Within DFT-LDA, the (10-10) surface of Al2Ti4CN (space group P-3m1) (7.8 Å film) is found to have a calculated band gap of 0.00 eV.
Within DFT-LDA, the (010) surface of Al5P3As2 (space group Imm2) (9.8 Å film) is found to have a calculated band gap of 0.93 eV.